Calculated properties

Task: estimate the r2SCAN+rVV10 result for a (1 0 0) slab of InMnF3 in C2/m (10.8 Å film) (remark: not the ground state).
Answer: net spin moment 1.0 Bohr magnetons per atom

Q: What does r2SCAN-L give for copper trifluoride (CuF3) in C2/m?
A: The net spin moment is 0.5 Bohr magnetons per atom.

Task: estimate the DFT (LDA) result for a (11-20) slab of cobaltous oxide (CoO) in P63mc (8.6 Å film) (remark: not the ground state).
Answer: net spin moment 0.8 Bohr magnetons per atom

Task: estimate the r2SCAN+rVV10 result for Nb4CrN5 in I4/m.
Answer: net spin moment 0.3 Bohr magnetons per atom